Computed values

1. GeP, freestanding sheet: TASK conduction band minimum below the vacuum level 4.1 eV
2. In3GaP3Sb (Amm2), (010) surface, 20.9 Å film: HISS conduction band minimum below the vacuum level 4.0 eV
3. (010) SnAu2SrS4 surface (I222, orthorhombic), 15.2 Å thick film: PBEsol conduction band minimum below the vacuum level 4.3 eV
4. SbSeCl (P63mc, hexagonal), freestanding sheet, 3L: rVV10 (remark: doubtful) conduction band minimum below the vacuum level 6.9 eV